{"formula": "Cl adsorbed on clean Pd(110), coverage 9.3 nm⁻²", "case": "0.86 nm² slab cell", "xc": "r²SCAN+rVV10", "remark": "a rebuilt layer, which a real surface needn't reach; from a provisional projection; its electronic state is in doubt; r2SCAN+rVV10's magnetism here may be an artefact", "mean ICOHP per Cl–Pd bond, added Cl with 2 Pd neighbours [eV]": -2.09, "mean ICOBI per Cl–Pd bond, added Cl with 2 Pd neighbors": 0.33}